Computed values

1. PtSiY (I41md): r²SCAN hyperbolic bandwidth 0.00 eV, average interband ε₂ between 800 and 2500 nm 30
2. CaMg6Ni6 (Immm): r²SCAN hyperbolic bandwidth 0.00 eV, average interband ε₂ between 800 and 2500 nm 35
3. AlZr5 (Cmmm): r²SCAN hyperbolic bandwidth 0.00 eV, average interband ε₂ between 800 and 2500 nm 53
4. Pt2Si2Tm (I4/mmm): r²SCAN hyperbolic bandwidth 0.00 eV, average interband ε₂ between 800 and 2500 nm 29
5. CaRh4Si3 (P4/mmm): r²SCAN hyperbolic bandwidth 0.00 eV, average interband ε₂ between 800 and 2500 nm 28
6. Ga2InNi3 (P6/mmm): r²SCAN hyperbolic bandwidth 0.00 eV, average interband ε₂ between 800 and 2500 nm 31
7. Ir5PdY6 (Immm): r²SCAN hyperbolic bandwidth 0.00 eV, average interband ε₂ between 800 and 2500 nm 45
8. Sr2Ag2Al (C2/m): r²SCAN hyperbolic bandwidth 0.00 eV, average interband ε₂ between 800 and 2500 nm 38
9. MgAg5Ga (P4/mmm): r²SCAN hyperbolic bandwidth 0.00 eV, average interband ε₂ between 800 and 2500 nm 24
10. Pt5ZnTe (P4/mmm): r²SCAN hyperbolic bandwidth 0.00 eV, average interband ε₂ between 800 and 2500 nm 69
11. LiMnO6Te (P312): r²SCAN hyperbolic bandwidth 0.00 eV, average interband ε₂ between 800 and 2500 nm 4.0
12. AlCu3Mg2 (P63/mmc): r²SCAN hyperbolic bandwidth 0.00 eV, average interband ε₂ between 800 and 2500 nm 50
13. AuBaGaSr (Amm2): r²SCAN hyperbolic bandwidth 0.00 eV, average interband ε₂ between 800 and 2500 nm 23
14. CoCuNi2 (R-3m): r²SCAN hyperbolic bandwidth 0.00 eV, average interband ε₂ between 800 and 2500 nm 35
15. P2PtSr (P2/m): r²SCAN hyperbolic bandwidth 0.00 eV, average interband ε₂ between 800 and 2500 nm 4.8
16. Hf3Mg2Zn2 (Cmmm): r²SCAN hyperbolic bandwidth 0.00 eV, average interband ε₂ between 800 and 2500 nm 54
17. Ga2Sn4Sr (Cmmm): r²SCAN hyperbolic bandwidth 0.00 eV, average interband ε₂ between 800 and 2500 nm 44
18. Ag4AlLi4 (I4/mmm): r²SCAN hyperbolic bandwidth 0.00 eV, average interband ε₂ between 800 and 2500 nm 41
19. AlCu14Si (Amm2): r²SCAN hyperbolic bandwidth 0.00 eV, average interband ε₂ between 800 and 2500 nm 40
20. AgZnZr2 (P4/mmm): r²SCAN hyperbolic bandwidth 0.00 eV, average interband ε₂ between 800 and 2500 nm 33
21. InPdSr (Pbcm): r²SCAN hyperbolic bandwidth 0.00 eV, average interband ε₂ between 800 and 2500 nm 38
22. Sr2Mg3 (Fdd2): r²SCAN hyperbolic bandwidth 0.00 eV, average interband ε₂ between 800 and 2500 nm 34
23. BaGa3Ni (I4mm): r²SCAN hyperbolic bandwidth 0.00 eV, average interband ε₂ between 800 and 2500 nm 36
24. Ag5In2Sn (I4/mmm): r²SCAN hyperbolic bandwidth 0.00 eV, average interband ε₂ between 800 and 2500 nm 45
25. Ga4PtRh3Y2 (P-4m2): r²SCAN hyperbolic bandwidth 0.00 eV, average interband ε₂ between 800 and 2500 nm 41
26. Sr2CaPd (Cmcm): r²SCAN hyperbolic bandwidth 0.00 eV, average interband ε₂ between 800 and 2500 nm 35
27. CuRhSe4 (C2/m): r²SCAN hyperbolic bandwidth 0.00 eV, average interband ε₂ between 800 and 2500 nm 39
28. Pd8SiTe2 (C2/m): r²SCAN hyperbolic bandwidth 0.00 eV, average interband ε₂ between 800 and 2500 nm 36
29. Sr2MgPt2 (Immm): r²SCAN hyperbolic bandwidth 0.00 eV, average interband ε₂ between 800 and 2500 nm 22
30. AlCu2Se4Sr (I-42m): r²SCAN hyperbolic bandwidth 0.00 eV, average interband ε₂ between 800 and 2500 nm 4.7
31. AuCuPt2 (R-3m): r²SCAN hyperbolic bandwidth 0.00 eV, average interband ε₂ between 800 and 2500 nm 37
32. Ca3InMg2 (P4/mmm): r²SCAN hyperbolic bandwidth 0.00 eV, average interband ε₂ between 800 and 2500 nm 16